At the PBE0 level, CuAu-ordered InGaSb2 (P-4m2) (remark: doubtful: the run may have ended in a false, metastable or unconverged electronic or spin state) shows a computed E_g of 0.4 eV. In experiments on Ga0.5In0.5Sb (alloy, F-43m), the band gap is 0.43 eV.
According to HSEsol, Ag₂ZnO₄ (I4₁/a) has a computed E_g of 2.2 eV.
At the PBEsol level, AlTaO₄ (Pc) shows a computed E_g of 3.2 eV.
According to PBEsol, ZnSnO₃ (Pca2₁) has a computed E_g of 0.6 eV. In the lab, ZnSnO3 (phase not stated) shows a band gap of 3.5 eV (1e+20 carriers per cm³).
At the revPBE level, AgInAu₂Sn (P3m1) (at 6 gigapascals) shows a computed E_g of 0.0 eV.
At the GFN1-xTB (tight binding) level, ordered Si₀.₅Ge₀.₅ (P3m1) (-0.5% [11̄00] uniaxial strain) shows a computed E_g of 0.2 eV. Experiment gives Si0.5Ge0.5 (alloy, amorphous) an optical gap of 1.45 eV (film, hydrogenated a-Si,Ge:H, about 50 at.% Ge, glow discharge, Tauc plot).
At the PBEsol level, a 2D form of Zr₂Sn₂SSe₇ shows a computed E_g of 0.0 eV.
At the r2SCAN level, Sc₂Ta₂Al₃GaSi₄ (C2) (biaxial ε_∥ = -3%, (001) plane) shows a computed E_g of 0.0 eV.
According to PW91, AlSbO4 (P3121) has a computed E_g of 2.6 eV.
At the PBEsol level, cubic NaNbO₃ shows a computed E_g of 1.6 eV. In the lab, NaNbO3 (Pm-3m) shows a band gap of 3.29 eV (cubic perovskite).
According to r2SCAN+rVV10, Ga₅P₂As₂Sb (I4̄m2) has a computed E_g of 0.9 eV.
At the WC level, Ta₃WHfC₅ (Imm2) shows a computed E_g of 0.0 eV.
At the AM05 level, NiSi₃P₄ (I4̄2m) (biaxial ε_∥ = +1.5%, (110) plane) shows a computed E_g of 0.2 eV.
At the PBEsol level, WCoCu (P3₁12) shows a computed E_g of 0.0 eV.
According to optB88-vdW, Y₂Re₄SiGeC₂ (Amm2) has a computed E_g of 0.0 eV.
According to PBE+SOC, ZrTi₂VC₄ (Pmmm) (biaxial ε_∥ = -3.6%, (001) plane) has a computed E_g of 0.0 eV.